bare C54-phase TiSi2(001), reaction Ru(cymene)(chd) → C16H21Ru* + H* (by C-H scission; Ru(cymene)(chd) = (1,3-cyclohexadiene)(p-cymene)ruthenium), 1.57 nm² cell / optB88-vdW//r²SCAN+rVV10 (remark: r2SCAN+rVV10 missed its lab check on barriers; a higher saddle may lie on the way; the slab has a lower form) / transition-state energy (relative to the separated reactants) -2.56 eV
clean (110) surface of tungsten, reaction [S]* + Ru(tmm)(CO)3 → [S]Ru(tmm)(CO)2* + CO (Ru(tmm)(CO)3 = tricarbonyl(trimethylenemethane)ruthenium) at a full inhibitor layer of butanethiol (bound by BuSH → C4H9* + S* + ½ H2; 2.7 per nm²), 1.48 nm² cell / rev-vdW-DF2//r²SCAN+rVV10 (remark: not checked against measurements; from a constrained structure, not a true saddle) / transition-state energy (relative to the separated reactants) 0.76 eV / activation barrier (from the adsorbed state) 1.27 eV
clean (0001) surface of ruthenium, reaction Ru(PhEt)(Et-chd) → Ru(PhEt)* + Et-chd* (Ru(PhEt)(Et-chd) = (1-ethyl-1,4-cyclohexadiene)(ethylbenzene)ruthenium) at a full inhibitor layer of butanethiol (bound by BuSH → C4H9S* + ½ H2; 5.7 per nm²), 1.57 nm² cell / r²SCAN+rVV10 (remark: not checked against measurements; a surface atom is drawn up, over an unknown barrier; from a constrained structure, not a true saddle; its electronic state is in doubt) / transition-state energy (relative to the separated reactants) 7.39 eV / activation barrier (from the adsorbed state) 7.96 eV / shift of the transition-state energy by the inhibitor (inhibited less uninhibited surface, each at its best site) 9.49 eV
a-Al2O3 (7.2 OH/nm²), reaction O-H* + HfCl4 → O-HfCl3* + HCl at a full inhibitor layer of ethanol (bound by EtOH + OH* → C2H5O* + H2O; 5.4 per nm²), 1.11 nm² cell / optB88-vdW//r²SCAN+rVV10 (remark: not checked against measurements; one patch of a glass that a learned potential made; the slab has a lower form) / transition-state energy (relative to the separated reactants) 0.03 eV / activation barrier (from the adsorbed state) 1.01 eV / shift of the transition-state energy by the inhibitor (inhibited less uninhibited surface, each at its best site) 1.55 eV / reaction energy (from the separated reactants to the adsorbed products) 0.00 eV / reaction energy (from the separated reactants to the separated products) -0.04 eV
a-SiO2 (4.1 OH/nm²), reaction O-H* + Ru(cymene)(chd) → O-Ru(chd)(cymene·H)* (Ru(cymene)(chd) = (1,3-cyclohexadiene)(p-cymene)ruthenium) at a full inhibitor layer of (dimethylamino)trimethylsilane (bound by SiMe3(NMe2) + H* → SiC3H9* + C2H7N; 2.8 per nm²), 1.45 nm² cell / r²SCAN+rVV10 (remark: not checked against measurements; from a constrained structure, not a true saddle; includes a rearrangement of the surface; one patch of a glass that a learned potential made; the slab has a lower form) / transition-state energy (relative to the separated reactants) 3.84 eV / activation barrier (from the adsorbed state) 4.52 eV / shift of the transition-state energy by the inhibitor (inhibited less uninhibited surface, each at its best site) 3.55 eV
amorphous Si3N4 with surface densities of 4.3 NH2 and 4.3 NH per nm², reaction [CHO2]* + MoCl5 → Cl* + [CHO2]MoCl4 at a full inhibitor layer of HCOOH (bound by HCOOH + NH2* → CHO2* + NH3; 4.3 per nm²), less one molecule per cell,, 1.16 nm² cell / HSE06-D3(BJ)//r²SCAN+rVV10 (remark: not checked against measurements; an unconfirmed saddle; its edge-sharing tetrahedra may be unusually reactive; one patch of a glass that a learned potential made; the slab has a lower form) / transition-state energy (relative to the separated reactants) 0.46 eV / activation barrier (from the adsorbed state) 1.81 eV
clean (111) surface of copper, reaction Hf(NEtMe)4 → Hf(NEtMe)3* + NEtMe* (Hf(NEtMe)4 = tetrakis(ethylmethylamido)hafnium) at a full inhibitor layer of pyridine (bound by pyridine → C5H4N* + ½ H2; 4.7 per nm²), less one molecule per cell,, 1.48 nm² cell / r²SCAN+rVV10 (remark: not checked against measurements; from a constrained structure, not a true saddle) / transition-state energy (relative to the separated reactants) 2.37 eV / activation barrier (from the adsorbed state) 3.51 eV / shift of the transition-state energy by the inhibitor (inhibited less uninhibited surface, each at its best site) 3.89 eV
hydroxylated monoclinic ZrO2(-111), with 4.5 bridging OH per nm², reaction HfCp2Me2 → Hf(C5H5)2Me* + Me* (HfCp2Me2 = bis(cyclopentadienyl)dimethylhafnium), 1.33 nm² cell / HSE06-D3(BJ)//r²SCAN+rVV10 (remark: r2SCAN+rVV10 missed its lab check on barriers; a lower path may exist) / transition-state energy (relative to the separated reactants) -0.80 eV
clean (110) surface of molybdenum, reaction [C4H9O3P]H* + Mo(NtBu)2(NMe2)2 → [C4H9O3P]Mo(NtBu)2(NMe2)* + HNMe2 (Mo(NtBu)2(NMe2)2 = bis(tert-butylimido)bis(dimethylamido)molybdenum) at a full inhibitor layer of butylphosphonic acid (bound by BuPO3H2 → PC4H10O3* + ½ H2; 5.9 per nm²), less one molecule per cell,, 1.54 nm² cell / rev-vdW-DF2//r²SCAN+rVV10 (remark: not checked against measurements; from a constrained structure, not a true saddle; the reference layer relaxed to a lower form) / transition-state energy (relative to the separated reactants) 4.35 eV / activation barrier (from the adsorbed state) 4.91 eV
MgSiO3 (amorphous), reaction Si-O + HF → Si-F + H-O of one molecule with one Si-O bond, at one 1.62 Å bond picked as typical, with the attacked Si bonded to 4 O, and the leaving O to 1 Si and 2 Mg at angles of 98° and 130° to the bond / r²SCAN on r²SCAN+rVV10 geometries (remark: barely checked against measurements; a learned potential made the glass; other bonds change too; probably about 0.2 eV too low, to judge by coupled cluster on molecules; the search is unsure in glasses with a metal; the highest of 2 saddles) / transition-state energy (relative to the free gas and the empty glass) 1.53 eV
non-crystalline SiCN hydrogenated to 39 at.% H (cell formula Si36N22C28H54), reaction Si-H + H2S → Si-SH + H2 of one molecule with one Si-H bond, lowest found in a search over such bonds / rev-vdW-DF2 on r²SCAN+rVV10 geometries (remark: barely checked against measurements; the glass is a bond-switching model; probably about 0.2 eV too low, to judge by coupled cluster on molecules) / transition-state energy (relative to the free gas and the empty glass) 1.31 eV
Si(111) with one H bonded to every outermost Si atom, etch step Cl(g) → Cl (on the site's own Si), with none of the surface's bonds parted (the first reaction of Cl• near the Si-Si back bond of (*Si)3SiCl), 1.15 nm² cell / r²SCAN+rVV10 (remark: this method missed its lab check on barriers; a barrierless path may exist; another bond may react more easily; its electronic state is in doubt; semilocal DFT tends to lower or remove radicals' barriers; the etchant has already bound at the start; the saddle may be that of another motion; without the halogen atom's spin-orbit coupling) / transition-state energy (relative to the separated reactants) -1.05 eV
Si2N2O (amorphous), reaction Si-O + NH3 → Si-NH2 + H-O of one molecule with one Si-O bond, at one 1.63 Å bond picked for a low transition state, with the attacked Si bonded to 3 O and 1 N, and the leaving O to 2 Si at an angle of 120° to the bond / rev-vdW-DF2 on r²SCAN+rVV10 geometries (remark: barely checked against measurements; a learned potential made the glass; probably about 0.2 eV too low, to judge by coupled cluster on molecules; the attacked bond doesn't fully break) / transition-state energy (relative to the free gas and the empty glass) 0.29 eV / activation barrier (from the molecule's lowest state beside the bond) 1.26 eV
clean TiN(100) surface, reaction [C4H7O]* + HfCl4 → Cl* + [C4H7O]HfCl3* at a full inhibitor layer of butanal (bound by butanal → C4H7O* + ½ H2; 5.6 per nm²), 1.78 nm² cell / rev-vdW-DF2//r²SCAN+rVV10 (remark: not checked against measurements; from a constrained structure, not a true saddle) / transition-state energy (relative to the separated reactants) 1.05 eV
a-HfO2 (6.7 OH/nm²), reaction O-H* + HfCp2Me2 → O-Hf(C5H5)Me2* + CpH (HfCp2Me2 = bis(cyclopentadienyl)dimethylhafnium) at a full inhibitor layer of bis(dimethylamino)dimethylsilane (bound by SiMe2(NMe2)2 + H* → SiC4H12N* + C2H7N; 1.7 per nm²), less one molecule per cell,, 1.19 nm² cell / HSE06-D3(BJ)//r²SCAN+rVV10 (remark: not checked against measurements; from a constrained structure, not a true saddle; one patch of a glass that a learned potential made) / transition-state energy (relative to the separated reactants) 0.51 eV / activation barrier (from the adsorbed state) 1.95 eV / shift of the transition-state energy by the inhibitor (inhibited less uninhibited surface, each at its best site) 0.64 eV
Zr2Al2O7 (amorphous), reaction Zr-O + H2O → Zr-OH + H-O of one molecule with one Zr-O bond, mean over 2 typical bonds / rev-vdW-DF2 on r²SCAN+rVV10 geometries (remark: barely checked against measurements; a learned potential made the glass; probably about 0.2 eV too low, to judge by coupled cluster on molecules; the search is unsure in glasses with a metal; many such bonds gave no path; the molecule may have easier ways to react; at some sites the attacked bond doesn't fully break; a higher saddle may lie on the way; at some sites a higher saddle may lie on the way) / transition-state energy (relative to the free gas and the empty glass) 2.16 eV
a-InGaZnO4 (6.9 OH/nm²), reaction [C6H6N]* + MoO2Cl2 → Cl* + [C6H6N]MoO2Cl at a full inhibitor layer of aniline (bound by aniline + OH* → C6H6N* + H2O; 4.3 per nm²), 1.16 nm² cell / rev-vdW-DF2//r²SCAN+rVV10 (remark: not checked against measurements; from a constrained structure, not a true saddle; one patch of a glass that a learned potential made; the slab has a lower form) / transition-state energy (relative to the separated reactants) 0.29 eV / activation barrier (from the adsorbed state) 0.79 eV
SiN:H (Si-rich, amorphous, H content 13 at.%, model Si52N56H16), reaction Si-Si + HF → Si-F + H-Si of one molecule with one Si-Si bond, at one 2.33 Å bond picked as typical, with the attacked Si bonded to 3 N and 1 Si, and the leaving Si to 2 N and 2 Si at angles of 102°, 111° and 134° to the bond / PBE0-D3(BJ) on r²SCAN+rVV10 geometries (remark: barely checked against measurements; the glass is a bond-switching model; other bonds change too; probably about 0.2 eV too low, to judge by coupled cluster on molecules) / transition-state energy (relative to the free gas and the empty glass) 1.55 eV / activation barrier (from the molecule's lowest state beside the bond) 1.89 eV
organosilicate glass (SiCOH) with 25% of the bridging O atoms replaced by CH2 (Si32C16O48H32 supercell), reaction Si-C + HF → Si-F + H-C of one molecule with one Si-C bond, lowest found in a search over such bonds / r²SCAN on r²SCAN+rVV10 geometries (remark: barely checked against measurements; the glass is a bond-switching model; probably about 0.2 eV too low, to judge by coupled cluster on molecules) / transition-state energy (relative to the free gas and the empty glass) 1.19 eV
clean Al0.25Ga0.75N(10-10), reaction NH3(g) → NH2* + H* (dissociative adsorption; NH2 goes to the Ga atom and H to the N atom) at two bonded surface atoms (bare Ga and bare N), 1.29 nm² cell / r²SCAN+rVV10 (remark: this method missed its lab check on barriers; one random arrangement of the alloy) / transition-state energy (relative to the separated reactants) -0.83 eV / reverse barrier 1.31 eV
Si27C18O45H54 model of organosilicate glass (SiCOH) with a methyl-to-silicon ratio of 2:3, reaction Si-O + HF → Si-F + H-O of one molecule with one Si-O bond, at one 1.63 Å bond picked for a low transition state, with the attacked Si bonded to 3 O and 1 C, and the leaving O to 2 Si at an angle of 134° to the bond / r²SCAN+rVV10 (remark: barely checked against measurements; the glass is a bond-switching model; probably about 0.2 eV too low, to judge by coupled cluster on molecules; the highest of 2 saddles) / transition-state energy (relative to the free gas and the empty glass) 0.56 eV / activation barrier (from the molecule's lowest state beside the bond) 1.00 eV